DFT results

TaMoCo3Cu intermetallic (No. 160) was studied in r2SCAN+rVV10, where its mean density of states in a window of roughly ±0.2 eV centred on EF equals 0.910 states/eV per atom, its electron spin polarization in an energy window around EF equals -7.40 % and its maximum local spin moment equals 1.886 μB.
Within rMGGAC, ordered ZrIrIn0.5Al0.5 (No. 187) is found to have a mean density of states in a window of roughly ±0.2 eV centred on EF of 0.600 states/eV per atom.
Within GGA-PBEsol, alpha′-Ag3In (No. 221) is found to have a mean density of states in a window of roughly ±0.2 eV centred on EF of 0.289 states/eV per atom and a ⟨vF⟩ of 12.67 10⁵ m/s.
Within GGA-PBEsol, Fe4CoRh intermetallic (No. 216) is found to have a mean density of states in a window of roughly ±0.2 eV centred on EF of 1.208 states/eV per atom, an electron spin polarization in an energy window around EF of 19.32 %, a Hill-averaged shear modulus GH of 109.8 GPa, an E_Hill of 281.1 GPa, a stiffness matrix element C11 of 324.3 GPa and a stiffness matrix element C12 of 157.6 GPa.
Within OFR2, WAs2 (tungsten arsenide) (No. 12) ((001) in-plane biaxial strain of +2.4%) is found to have a mean density of states in a window of roughly ±0.2 eV centred on EF of 0.468 states/eV per atom.
Within OFR2, CrAl2 (P6/mmm) is found to have a mean density of states in a window of roughly ±0.2 eV centred on EF of 0.662 states/eV per atom.
Within MS0, MoRu2Al6 intermetallic (No. 69) is found to have a mean density of states in a window of roughly ±0.2 eV centred on EF of 0.659 states/eV per atom.
Within r²SCAN, LaNi2AsN (No. 63) is found to have a mean density of states in a window of roughly ±0.2 eV centred on EF of 0.664 states/eV per atom.
Within GGA-PBEsol, CrPd3 intermetallic (No. 139) (P = 10 GPa) is found to have a mean density of states in a window of roughly ±0.2 eV centred on EF of 1.175 states/eV per atom, an electron spin polarization in an energy window around EF of 57.51 % and a maximum local spin moment of 2.467 μB.
Co3Al2 intermetallic (No. 166) was studied in GGA-PBEsol, where its mean density of states in a window of roughly ±0.2 eV centred on EF equals 1.101 states/eV per atom, its electron spin polarization in an energy window around EF equals -67.75 % and its maximum local spin moment equals 0.891 μB.
ScGeSbTe4 (R3m) was studied in SCAN, where its mean density of states in a window of roughly ±0.2 eV centred on EF equals 0.093 states/eV per atom.
MgSc2Rh intermetallic (No. 123) was studied in r²SCAN (remark: doubtful), where its mean density of states in a window of roughly ±0.2 eV centred on EF equals 0.717 states/eV per atom and its ⟨vF⟩ equals 3.123 10⁵ m/s.